With LDA, we obtain for AuSn2 in Fm-3m a density of states within about 0.2 eV of the Fermi level of 0.538 states/eV per atom and a mean Fermi velocity of 9.525 10⁵ m/s.